Simulation summary

## Cs3GeSb3 (Cm)
r2SCAN results
enthalpy of formation: -0.47 eV/atom